Computed values

| Compound | Case | Method | Remark | Solution energy referenced to bulk La [eV] | Solution energy (atomic La reference) [eV] |
|---|---|---|---|---|---|
| interstitial La in amorphous Si4O5N2 | q = +2, midgap Fermi level, mean over the most stable site in each supercell | PBEsol on r2SCAN geometries | not checked against measurements; a learned potential made the glass; charge or spin leaves the guest in some cells | -0.74 | -5.49 |